Computed values

crystal  symmetry  method  polar well depth upper bound [meV/atom]  non-polar reference's energy above the crystal [meV/atom]
Ca<sub>2</sub>ZnBiSb  #36  r2SCAN+rVV10  42.9  42.9
BaPd(IO3)4  P1  r2SCAN meta-GGA  30.7  30.7
SnTe  R3m  r2SCAN+rVV10  1.0  1.0